DFT results

tetragonal MnAlPb (P4/nmm, No. 129), fixed MnAlGe cell; PBEsol+DMFT; maximum dynamically screened moment of a d shell in the paramagnetic state 1.504 μ_B; instantaneous d-shell moment (maximum over sites) 2.297 μ_B; mass enhancement factor 3.358
gamma-MoC; GW (G0W0@PBEsol); calculated band gap Eg 0.00 eV [experiment: MoC (phase not stated): band gap 0 eV (a metal, no gap)]